Simulation summary

Compound	Case	Functional	Remark	Result
hydroxylated wurtzite ZnO(0001) with 5.6×10¹⁴ cm⁻² bridging OH groups	reaction O-H* + GaMe3 → O-GaMe2* + CH4 (first ligand exchange), 1.08 nm² surface cell	rev-vdW-DF2//r2SCAN+rVV10	r2SCAN+rVV10 missed its lab check on barriers; a more strongly bound state lies off this path; the polar slab has an unscreened field	activation barrier from the adsorbed state 0.93 eV
loss of one H atom from adsorbed Si$_{2}$H$_{6}$ to the Rh(111) surface, leaving SiH$_{3}$SiH$_{2}$* and H*, at a chlorine precoverage of 6.0 atoms per nm²	surface cell area 1.01 nm²	rev-vdW-DF2	this method missed its lab check on clean surfaces' barriers; the saddle has no imaginary mode on a rigid slab; the saddle is mainly another motion than the bond's breaking	transition-state energy referenced to the vapor-phase reactant -0.30 eV
Ni(CH$_{3}$NC(CH$_{3}$)NCH$_{2}$) on the Ni/Si-terminated NiSi(111) surface	-	r2SCAN+rVV10//rev-vdW-DF2	the same calculation in rev-vdW-DF2 missed its lab check	energy of formation from Ni(s), CH$_{4}$(g), NH$_{3}$(g) and H$_{2}$(g) 2.52 eV
bare Ru(0001)	reaction [C4H11O3P]* + Ru(PhEt)(Et-chd) → [C4H11O3P]Ru(PhEt)* + Et-chd (Ru(PhEt)(Et-chd) = (1-ethyl-1,4-cyclohexadiene)(ethylbenzene)ruthenium) at a full inhibitor layer of butylphosphonic acid (bound by BuPO3H2 → PC4H10O3* + ½ H2; 5.7 per nm²), 1.57 nm² cell, gas at 10 Pa	transition-state theory on optB88-vdW//r2SCAN+rVV10	not checked against measurements; crowded by its periodic images; from a constrained structure, not a true saddle; its electronic state is in doubt; the reference layer relaxed to a lower form; with estimated vibrations	Arrhenius activation energy of the reaction from the adsorbed state at 250 °C 6.89 eV; log10 of the first-order rate constant for reaction of the adsorbed species, in s⁻¹, at 250 °C -51.4
a free-standing (011) film of 6 cation layers cut from polar orthorhombic (Pca21) ZrO2	polar axis c, with 1 × (F⁻ added on the positive face and O replaced by F on the negative face) per 38 Å² cell	r2SCAN+rVV10	not checked against measurements; rough, as the bare film leaves this phase	formation energy per surface charge pair from the bare film and HF, with H$_{2}$O as byproduct (negative values are favorable) -1.801 eV
O-doped wurtzite Ga$_{0.75}$Sc$_{0.25}$N with O on 12.5% of anion sites and charge-compensating vacancies on 4.17% of cation sites	fully relaxed, single Ga$_{34}$Sc$_{12}$N$_{42}$O$_{6}$ SQS	HSE06	not checked against measurements	static dielectric constant perpendicular to c at fixed strain 9.58; static dielectric constant parallel to c at constant strain, ε$_{∥}$^S 11.79
the reaction CH3C* → CH3* + C* on Si-terminated tetragonal WSi2(112)	-	r2SCAN+rVV10//rev-vdW-DF2	not checked against measurements; the surface itself rearranges	ΔE$_{rxn}$ (species adsorbed separately) 0.34 eV
aqueous [RuF2(OH)2(H2O)2]⁻	octahedral, doublet	ωB97M-V/SMD//B3LYP-D4 with 12 explicit outer waters	-	total intrinsic atomic orbital (IAO) charge on the outer waters -0.27 e
the reaction Si3H8* → SiH3SiH2SiH2* + H* on Si-terminated C54-TiSi2(111) precovered with 10.3 Cl per nm²	1.36 nm² cell	r2SCAN+rVV10//rev-vdW-DF2	the same calculation in rev-vdW-DF2 missed its lab check on clean surfaces' barriers; the surface itself rearranges; the layer rearranges into a lower form than its reference; an adsorbed state may be short-lived; the layer has a lower arrangement that the search missed; counts from the reactant's rearranged layer; the top may be too high, as its layer is in a higher form than the reactant's; may include a further rebuilding of the surface	reverse E$_{a}$ relative to isolated adsorbed products 2.12 eV
amorphous SiO$_{2}$ after drying, with 1.4 free OH/nm² and exposed, strained Si centers	O atom (bonded to H and O, and to Si of the surface; donating an H bond to O) of intact adsorbed H2O2, at a coverage of 0.69/nm²	r2SCAN on r2SCAN+rVV10 geometries	one small patch, and a learned potential made the glass; the surface is metastable, as it has a lower form	ground-state Bader charge of O -0.89 e
non-crystalline In–Ga–Zn oxide with [In]:[Ga]:[Zn] = 1:1:2	Zn atom (bonded to 5 O; 3.94 Å from the defect) at interstitial H (charge -1; as a hydroxyl; nearest metals Ga at 2.3 Å, Zn at 2.4 Å, Zn at 2.5 Å, Ga at 2.6 Å and In at 2.8 Å)	LAK on r2SCAN geometries	such values missed their lab check; a learned potential made the glass; metals trap two of the electrons, and in HSE06 such forms are almost never as stable as charge +1; includes a lasting rearrangement of the glass	C_Q(⁶⁷Zn) 18.3 MHz
gaseous (hexafluoroacetylacetonato)(vinyltrimethylsilane)copper (Cu(hfac)(vtms))	C atom (bonded to H and 2 C), isolated molecule	r2SCAN on r2SCAN+rVV10 geometries	-	ground-state Bader charge of C 0.01 e; final-state Bader charge of C, including the core-hole charge -1.24 e
the reaction Al(Cp)* → Al* + (Cp)* on Al/Rh-terminated RhAl(110)	-	RPBE//rev-vdW-DF2	DFT didn't follow the whole path	transition-state energy relative to the adsorbed reactant 1.59 eV; transition-state energy referenced to the vapor-phase reactant -0.82 eV
a parallel bilayer of PtSe2 on GaSe midway between AbbA BcA and AbbA CaB stacking	sites lettered from the bottom, anions in capitals, strained to a common lattice	rev-vdW-DF2	not checked against measurements; sensitive to the choice of valence shells	total energy with respect to AbbA BcA stacking 18.02 meV per unit cell; van der Waals gap (distance between facing atomic planes) 3.188 angstrom
Al$_{2}$O$_{3}$ in the amorphous state	reaction Al-O + NH3 → Al-NH2 + H-O of one molecule with one Al-O bond, one bond chosen as representative, 1.77 Å long, coordination 4 O at the attacked Al and 3 Al at the leaving O, angles to the bond at that O 115° and 118°	PBE0-D3(BJ) on r2SCAN+rVV10 geometries	not checked against measurements; a learned potential made the glass; other bonds change too; the search is unsure in glasses with a metal	pre-reactive complex energy relative to the separated reactants (free molecule and empty glass) 0.93 eV
polar orthorhombic HfO$_{2}$ containing Si on 6.25% of cation sites and uncompensated V_O on 3.12% of O sites	fully relaxed (zero stress), one Hf$_{30}$Si$_{2}$O$_{62}$ SQS realization, single ferroelectric domain, Voigt axes 1 ∥ long lattice vector and 3 ∥ P counted from fluorite	HSE06	not checked against measurements	piezoelectric strain constant d$_{33}$ -3.2 pm/V; piezoelectric strain constant d$_{31}$ -3.9 pm/V; piezoelectric strain constant d$_{32}$ 0.0 pm/V; piezoelectric strain constant d$_{15}$ -4.8 pm/V; piezoelectric strain constant d$_{24}$ 8.8 pm/V; piezoelectric strain coefficient d33,f of a laterally clamped film, along c -4.10 pm/V